DFT results

bare Mo(110) slab, surface Mo atom (bonded to 10 Mo, and to B of the adsorbate; level with the adsorbate-free surface's top heavy atom; one of 2 alike) beside reacted BCl3 (split into BCl (on Mo) and 2 × Cl (on Mo)), coverage 0.89 per nm²; RPBE ΔSCF on r2SCAN+rVV10 geometries (remark: its lab check passed, but had no case like this; other products may be lower); Mo 3d5/2 binding energy (referenced to the Fermi level, calibrated to one measured line) 227.65 eV; Mo 3d5/2 binding energy shift relative to the substrate peak -0.24 eV